PET-MAD (a learned potential, unrelaxed) gives S in a void of the film (site 3, with 3 Ti and 2 Si as neighbours) at a contact of amorphous Ti0.62(Si,Ge)0.38 on Si0.5Ge0.5, sample 4 an E_seg relative to the bulk of -0.563 eV.
r2SCAN (VASP, relaxed, spin orbit: False) gives substitutional Sb on Si site 1 (1 Ge and 3 Si neighbors) in layer 4 of the a-Ti0.50(Si,Ge)0.50/Si0.5Ge0.5 interface (sample 2) an E_seg relative to the bulk of -0.397 eV, an n-SBH change of -0.465 eV and a ΔV on dopant incorporation of 11.8 Å³.
r2SCAN (VASP, relaxed) predicts that a substitutional boron impurity at the amorphous-Ti0.33Si0.67-on-Si contact (sample 3, atomic plane 1, Si site 2, first shell of 1 Ti and 4 Si) has an E_seg relative to the bulk of -0.419 eV, an n-SBH change of -0.0179 eV and a ΔV on dopant incorporation of -18.5 Å³.
PET-MAD (a learned potential, unrelaxed) predicts that substitutional Ga on Ge site 3 (4 Ti, 2 Ge and 1 Si neighbors) in the amorphous Ti0.50(Si,Ge)0.50 contact film on Si0.5Ge0.5 (sample 4) has an E_seg relative to the bulk of -0.0195 eV.
r2SCAN (VASP, relaxed) gives Si0.5Ge0.5 contacted by amorphous Ti0.33(Si,Ge)0.67 (sample 4) with P in place of Ge at site 3 of plane 3 (neighboring atoms: 3 Ge, 1 Si) an E_seg relative to the bulk of -0.219 eV, an n-SBH change of -0.320 eV and a ΔV on dopant incorporation of -2.48 Å³.
r2SCAN (VASP, relaxed, spin orbit: False) gives In for Si in plane 3 (site 2, with 4 Si as neighbours) at a contact of amorphous Ti0.50Si0.50 on Si, sample 17 an E_seg relative to the bulk of -1.51 eV, an n-SBH change of 0.216 eV and a ΔV on dopant incorporation of 0.708 Å³.
r2SCAN (VASP, relaxed) predicts that substitutional B on Si site 1 (1 Ge and 3 Si neighbors) in layer 1 of the a-Ti0.33(Si,Ge)0.67/Si0.5Ge0.5 interface (sample 3) has an E_seg relative to the bulk of -0.119 eV, an n-SBH change of 0.389 eV and a ΔV on dopant incorporation of -8.46 Å³.
r2SCAN (VASP, relaxed) predicts that Se for Si in plane 1 (site 1, with 3 Ti and 3 Si as neighbours) at a contact of amorphous Ti0.50Si0.50 on Si, sample 2 has an E_seg relative to the bulk of -2.23 eV, an n-SBH change of -0.011 eV and a ΔV on dopant incorporation of 3.15 Å³.
HSE06 + SOC predicts that In for Ge in the film (site 17, with 5 Ti, 1 Ge and 3 Si as neighbours) at a contact of amorphous Ti0.50(Si,Ge)0.50 on Si0.5Ge0.5, wide sample 3 has an E_seg relative to the bulk of -0.043 eV and an n-SBH change of 0.0165 eV.
r2SCAN (VASP, relaxed, k points: 6) predicts that P_Si at the a-Ti0.50Si0.50/Si contact (plane 5, site 1, 4 Si neighbours, sample 17) has an E_seg relative to the bulk of -0.394 eV, an n-SBH change of -0.801 eV and a ΔV on dopant incorporation of -3.08 Å³.
r2SCAN (VASP, relaxed) predicts that As_Si at the a-Ti0.50Si0.50/Si contact (plane 4, site 4, 4 Si neighbours, sample 14) has an E_seg relative to the bulk of -0.299 eV, an n-SBH change of -0.455 eV and a ΔV on dopant incorporation of 3.57 Å³.
r2SCAN (VASP, relaxed) predicts that an amorphous Ti0.50(Si,Ge)0.50 contact to Si0.5Ge0.5 with Se replacing Ge at film site 3 (neighbors: 4 Ti + 2 Si, sample 22) has an E_seg relative to the bulk of -2.48 eV, an n-SBH change of 0.00822 eV and a ΔV on dopant incorporation of -0.990 Å³.